DFT results

crystal & space group & case & theory & N(E) within ~0.4 eV of EF [states/eV per atom] \\
\hline
NbMoSn4 & I4/mcm & - & DFT-PBEsol & 0.590 \\
Ca-Pd-Au compound Ca₂Pd₃Au & R3̄m & neutral antisite Au on the Pd sublattice (Au_Pd), 24-atom simulation cell & DFT-PBEsol & 0.432 \\
Mg-W-Rh compound MgWRh₂ & P4/mmm & Zr substituting for W (Zr_W), 1 out of 8 & r2SCAN+SOC & 0.540 \\
Ni₂La₂GeAs & P6̄m2 & - & rev-vdW-DF2 & 0.730 \\
Hf-Rh-In compound Hf₃Rh₂In₃ & P6̄2m & - & DFT-PBEsol & 0.482 \\
TiMoSe2Te2 & P3m1 & As substituting for Se (next to 3 Ti), 1 in 8 & r2SCAN+rVV10 & 0.309 \\
V-Pd-Ga compound VPd₁₄Ga & P4/mmm & neutral antisite vanadium on the Pd sublattice (site 5 of 5), 32-atom simulation cell & DFT-PBEsol & 0.990 \\
MgCu4Zn3 & P4/mmm & - & DFT-PBEsol & 0.254 \\